formula & system & theory & remark & lower limit of log10 of the uptake rate on Cu(100) over that on SiO2 (150 °C) & lower limit of log10 of the uptake rate on Cu(100) over that on SiO2 (250 °C) & lower limit of log10 of the uptake rate on Cu(100) over that on SiO2 (350 °C) & upper limit of log10 of the uptake rate on Cu(100) over that on SiO2 (150 °C) & upper limit of log10 of the uptake rate on Cu(100) over that on SiO2 (250 °C) & upper limit of log10 of the uptake rate on Cu(100) over that on SiO2 (350 °C) \\
\hline
clean Cu(100) vs. amorphous SiO$_2$ with 4.1 OH/nm² & initial uptake of HfCl4 after the inhibitor aniline (100 Pa; a full layer wherever it stays), P$_{prec}$ = 10 Pa & transition-state theory on optB88-vdW//r2SCAN+rVV10 (no better than guessing on published processes) & r2SCAN+rVV10 missed its lab check on sticking probabilities; first steps on ideal surfaces, not a film's selectivity; one patch of a glass that a learned potential made; the limits are for a further step that takes 1 s or no time; the slab has a lower form; this approach missed its lab check on selectivity; uptake on Cu(100) may be too high & -9.6 & -7.8 & -9.0 & -6.8 & 0.0 & 0.1 \\